Computed values

Task: estimate the DFT (r2SCAN) result for orthorhombic HfIn2F11 (No. 72).
Answer: electrons per atom (filled shells, F 2p) 5.6 and band centre from the valence band top (filled shells, F 2p) -1.76 eV

Q: What does DFT (r2SCAN) give for orthorhombic AlNiSc (No. 62)?
A: The electrons per atom (filled shells, Sc 3d) is 1.9, the band centre from the Fermi level (filled shells, Sc 3d) is -2.10 eV, the electrons per atom (filled shells, Ni 3d) is 8.9, the band centre from the Fermi level (filled shells, Ni 3d) is -2.28 eV, the electrons per atom (filled shells, Al 3p) is 2.6 and the band centre from the Fermi level (filled shells, Al 3p) is -3.00 eV.

Task: estimate the DFT (r2SCAN) result for tetragonal InMnCu2S4 (No. 121).
Answer: electrons per atom (filled shells, In 5p) 1.6, electrons per atom (filled shells, S 3p) 4.9 and band centre from the Fermi level (filled shells, S 3p) -3.64 eV

Q: What does DFT (r2SCAN) give for monoclinic Ga2Au12Ag5 (No. 12)?
A: The electrons per atom (filled shells, Ag 4d) is 9.9, the band centre from the Fermi level (filled shells, Ag 4d) is -4.54 eV, the electrons per atom (filled shells, Au 5d) is 9.7, the band centre from the Fermi level (filled shells, Au 5d) is -4.54 eV, the electrons per atom (filled shells, Ga 4s) is 1.4 and the band centre from the Fermi level (filled shells, Ga 4s) is -7.11 eV.

Task: estimate the DFT (r2SCAN) result for monoclinic Zn7Au4Ca3 (No. 12).
Answer: electrons per atom (filled shells, Au 5d) 9.8, band centre from the Fermi level (filled shells, Au 5d) -4.97 eV, electrons per atom (filled shells, Zn 3d) 10 and band centre from the Fermi level (filled shells, Zn 3d) -7.53 eV

Q: What does DFT (r2SCAN) give for orthorhombic Sn2Y5Si2 (No. 64)?
A: The electrons per atom (filled shells, Si 3p) is 3.1 and the band centre from the Fermi level (filled shells, Si 3p) is -2.15 eV.

Task: estimate the DFT (r2SCAN) result for Ba2AgZn4Ga3 (P-4m2).
Answer: electrons per atom (filled shells, Ba 5p) 6.0, band centre from the Fermi level (filled shells, Ba 5p) -13.44 eV, electrons per atom (filled shells, Ag 4d) 9.9, band centre from the Fermi level (filled shells, Ag 4d) -5.10 eV, electrons per atom (filled shells, Zn 3d) 10 and band centre from the Fermi level (filled shells, Zn 3d) -7.33 eV

Q: What does DFT (r2SCAN) give for rhombohedral Fe8NbTi3 (No. 160)?
A: The electrons per atom (filled shells, Ti 3d) is 2.9, the band centre from the Fermi level (filled shells, Ti 3d) is -2.10 eV, the electrons per atom (filled shells, Nb 4d) is 4.4, the band centre from the Fermi level (filled shells, Nb 4d) is -2.66 eV, the electrons per atom (filled shells, Fe 3d) is 6.8 and the band centre from the Fermi level (filled shells, Fe 3d) is -2.73 eV.